Simulation summary

r2SCAN ΔSCF on r2SCAN+rVV10 geometries gives a surface Rh atom (bonded to 9 Rh, and to O and C of the adsorbate; level with the adsorbate-free surface's top heavy atom; one of 2 alike) beside intact adsorbed dicobalt hexacarbonyl tert-butylacetylene on bare (111)-oriented rhodium surface (coverage 1.01 per nm²) (remark: its lab check passed, but had no case like this; at best metastable, as a reacted form is lower) a core-level Rh 3d5/2 binding energy (from the Fermi level, calibrated to one measured line) of 307.00 eV, a core-level Rh 3d5/2 binding-energy shift (relative to the substrate's own line) of -0.22 eV, an initial-state part of the Rh 3d5/2 shift (relative to the substrate's own line) of -0.28 eV and a final-state (screening) part of the Rh 3d5/2 shift (relative to the substrate's own line) of 0.06 eV.